Computed values

At the HSE06-D3(BJ) on r²SCAN+rVV10 geometries level, one Cl2 molecule on free-standing monolayer h-BN with a ten-atom hole (two fused rings) whose 8 rim atoms each carry one H (the relaxed defect's two sides differ, and one is called the upper) (remark: r2SCAN+rVV10 missed its lab check on the few such cases measured; the molecule can also react with the sheet; partly strain, at r2SCAN+rVV10's lattice constant) shows an energy relative to the free gas (at the transition state for passing through) of 0.247 eV, a barrier to pass through the sheet from its physisorption well on the upper side of 0.45 eV and a barrier from its well within the opening to the highest point of its way through of 0.127 eV.
At the r²SCAN+rVV10 level, one HCl molecule on free-standing graphene with a six-atom hole (one ring) whose 6 rim atoms each carry one H (remark: r2SCAN+rVV10 missed its lab check on the few such cases measured) shows an energy relative to the free gas (at the transition state for passing through) of 2.37 eV, an adsorption energy (in its physisorption well, negative if bound) of -0.261 eV and a barrier to pass through the sheet from its physisorption well of 2.63 eV.
At the HSE06-D3(BJ) on r²SCAN+rVV10 geometries level, one Ne atom on free-standing monolayer h-BN with a triangular nine-atom hole (six B and three N) whose 9 rim atoms each carry one H (remark: r2SCAN+rVV10 missed its lab check on the few such cases measured; partly strain, at r2SCAN+rVV10's lattice constant) shows an energy relative to the free gas (at the transition state for passing through) of 0.010 eV and a barrier to pass through the sheet from its physisorption well of 0.053 eV.